DFT results

Formula & System & Theory & Remark & Quadrupole coupling C_Q of ⁶⁷Zn [MHz] \\
\hline
amorphous InGaZnO$_{4}$ & Zn atom (bonded to 4 O at 1.93 to 2.09 Å), quenched sample no. 7, free of defects & LAK on r2SCAN geometries & such values missed their lab check; a learned potential made the glass & 17.9 \\